Calculations on the Hf-vacancy pair (Hf_Al–Va_Al) in AlN (charge 0, spin 1, about Cs symmetry, nucleus: Al with 4 N at 1.87 to 1.89 Å, 1.89 Å from the atom with the most spin, mean of 2 alike) with r2SCAN on HSE06 geometries (remark: the isotropic part lacks core polarization) yield an isotropic ²⁷Al hyperfine coupling a of -13.3 MHz and an axial ²⁷Al hyperfine coupling b (A∥ = a + 2b) of 0.55 MHz.

Calculations on the Ca-vacancy pair (Ca_Al–Va_O) in corundum (Al2O3) (charge +2, spin 1/2, about C1 symmetry, nucleus: Al with 6 O at 1.83 to 1.97 Å, 1.89 Å from the atom with the most spin) with PBEsol on HSE06 geometries (remark: the isotropic part lacks core polarization) yield an isotropic ²⁷Al hyperfine coupling a of -17.4 MHz and an axial ²⁷Al hyperfine coupling b (A∥ = a + 2b) of 0.55 MHz.

With HSE06 hybrid DFT, we obtain for the Al-W pair (Al_Hf–W_Hf) in HfZrO4 (Pc) (polar orthorhombic phase, Hf and Zr in alternate (001) planes, charge -2, spin 3/2, about C1 symmetry, nucleus: Al with 6 O at 1.87 to 2.12 Å, part of the defect, 3.71 Å from the atom with the most spin) (remark: the isotropic part lacks core polarization) an isotropic ²⁷Al hyperfine coupling a of 1.62 MHz and an axial ²⁷Al hyperfine coupling b (A∥ = a + 2b) of 0.45 MHz.